Simulation summary

r²SCAN gives orthorhombic Nb-Al-Pt compound Nb$_{2}$Al$_{3}$Pt$_{3}$ (Pmmn, no. 59) (2/2 SL) a mean distance from Pt to its 12 nearest neighbours of 2.813 Å.